Simulation summary

monoclinic LaCoC (0 1 0) [P21/c] (12.5 Å slab) was studied in HSE12s+SOC, where its vacuum work function equals 2.49 eV.

monoclinic Hf2Co4Ga3 (0 1 0) [C2/m] (8.6 Å slab) was studied in DFT-r2SCAN, where its net magnetization equals 0.44 μB per atom.